Crystal  Symmetry  Case  Method  Remark  Result
C6NbTa3V2  P3m1, no. 156  Mn atom occupying a vanadium lattice site (site 2 of 2), 1 out of 8  PBEsol  doubtful: the cells may differ in a second way, such as a distortion that only some of them made, so their differences needn't come from the stated change  density of states within about 0.4 eV of the Fermi energy 0.408 states/eV per atom
As3Mg2Sb  Cmc21, no. 36  -  HSE06  -  theoretical VBM–CBM gap 1.14 eV
AsBSi2  I-42d, no. 122  -  HSE06  -  CBM effective mass 0.28 mₑ
(11-20) AgAlS2 surface  R-3m, no. 166  12.3 Å thick film  HSEsol  -  electron affinity 3.89 eV
(101) Cu2InSc2 surface  P4/mbm, no. 127  12.3 Å thick film  PBEsol  doubtful: the cells may differ in a second way, such as a distortion that only some of them made, so their differences needn't come from the stated change  surface formation energy 1.57 J/m^2
Cd3HgS10Zn6  Pm, no. 6  -  SevenNet-l3i5 (machine-learned potential)  -  cell volume per atom 22.6 Å³ per atom
Ga5In3S4Se4  Pm, no. 6  two-dimensional structure, 2-layer  r2SCAN+D3(BJ)  -  mean nearest-neighbour distance 2.416 Å; vertical height h between the lowest and highest atoms 13.47 Å; avg. interlayer spacing 8.141 Å
CoMn2O6  P-31m, no. 162  two-dimensional structure, 2-layer  HSE03  doubtful  ionization energy 9.24 eV
(100) Pb4STe3 surface  C2/m, no. 12  7.3 Å thick film  PBEsol  doubtful: the gap is so narrow that the bands may be crossed or inverted  theoretical minimum direct band gap 0.308 eV
(001) CoFeNi3 surface  Cmcm, no. 63  6.9 Å thick film  HSE06  doubtful: the run may have ended in a false, metastable or unconverged electronic or spin state  E_vac − EF 4.28 eV
(110) KNaRbSb surface  F-43m, no. 216  11.5 Å thick film  r2SCAN  -  ionization energy 2.64 eV
Zr3Au2In  P4/mmm  (101) surface, 12.0 Å film  HSEsol  -  density of states within about 0.2 eV of the Fermi energy 0.774 states/eV per atom
Ag6CaGa4  P-6m2, no. 187  -  r2SCAN  -  a-axis length 7.415 Å; c lattice constant 4.319 Å
(100) Al3Ir surface  P42/mnm, no. 136  13.1 Å thick film  PBEsol  -  surface formation energy 2.05 J/m^2
MgRhZr  P4/nmm, no. 129  Pb atom occupying a Mg lattice site, 1 out of 18  r2SCAN  -  density of states within about 0.4 eV of the Fermi energy 0.566 states/eV per atom
SrPd2ZnAl  I-4m2  (100) surface, 6.3 Å film  rev-vdW-DF2  doubtful: it includes the strain energy of another functional's geometry  surface formation energy 1.10 J/m^2
InMg3Pd2  P4/mmm, no. 123  -  HISS  -  density of states within about 0.2 eV of the Fermi energy 0.288 states/eV per atom
Pt3Ru5  Cmm2, no. 35  neutral Pt vacancy defect (site 2 of 2), periodic cell with 32 atoms  r2SCAN  -  average outward breathing displacement of the defect's nearest neighbours -0.058 Å; greatest distance moved by any host atom 0.106 Å
Al2CaO4  P21/m, no. 11  -  evGW@r2SCAN  -  theoretical max. energy gap near EF 8.218 eV; theoretical electronic gap between occupied and empty levels 8.218 eV
F6NbZn  R-3, no. 148  neutral Nb vacancy defect, periodic cell with 32 atoms  SOGGA  -  density of states within about 0.4 eV of the Fermi energy 0.780 states/eV per atom
Ca5O6Zn  C2/m, no. 12  -  HISS  -  theoretical minimum direct band gap 6.125 eV
InNb6Ru  Pm-3, no. 200  Ir atom occupying a Ru lattice site, 1 out of 4  r2SCAN  -  a-axis length 5.219 Å; average distance from the dopant site to its 12 nearest neighbors 2.899 Å; ΔV_atom/V_atom 0.031 %
FeHf4Zn3  P4/mmm, no. 123  -  PBEsol+DMFT  -  largest persistent d-electron local moment in the paramagnet 0.536 μ_B; largest instantaneous d-electron local moment 1.746 μ_B
Mo2Ta  I4/mmm, no. 139  neutral Ta vacancy defect, periodic cell with 27 atoms  r2SCAN  -  density of states within about 0.4 eV of the Fermi energy 0.634 states/eV per atom
(001) Au3Yb surface  Pmmn, no. 59  5.2 Å thick film  HSE06  doubtful: the cells may differ in a second way, such as a distortion that only some of them made, so their differences needn't come from the stated change  E_vac − EF 4.42 eV
Ir3RuSi4Y2  P-4m2, no. 115  Ge atom occupying a Si lattice site (site 2 of 3), 1 out of 16  r2SCAN+SOC  -  density of states within about 0.4 eV of the Fermi energy 0.449 states/eV per atom
Gd2O4Zn  C2/m, no. 12  neutral O vacancy defect (site 3 of 4), supercell size: 28 atoms, reference: pure elements  SOGGA  doubtful: it includes the strain energy of another functional's geometry  energy of formation 4.36 eV
As2BaSrZn  Cmc21, no. 36  neutral Sr on the Ba site, supercell size: 30 atoms, reference: pure elements  HSE06  doubtful: it includes the strain energy of another functional's geometry  energy of formation 0.17 eV
Sr4RuFeO8  Cmmm  neutral O vacancy (next to 1 Fe), 28-atom cell  r2SCAN  -  density of states within about 0.4 eV of the Fermi energy 0.164 states/eV per atom; spin polarization ratio near the Fermi energy -95.83 %; total spin moment per cell 14 μ_B; largest on-site spin moment 3.907 μ_B
AuPt2Y3Zn3  P-62m, no. 189  -  r2SCAN+SOC  doubtful: it includes the strain energy of another functional's geometry  formation energy from the elements -0.94 eV per atom
RbC3O3  C2/m  -  LAK  -  median optical transition energy E_med 1.760 eV
CaO5Sn2  Cmcm, no. 63  neutral Sn vacancy defect, periodic cell with 48 atoms  PBEsol  -  total spin moment per cell 2 μ_B; largest on-site spin moment 0.575 μ_B